formula  symmetry  system  functional  work function [eV]
rhombohedral Sc4AgCu2Ga  R-3m  (10-10) slab, t_film = 4.0 Å  vdW-DF2  2.92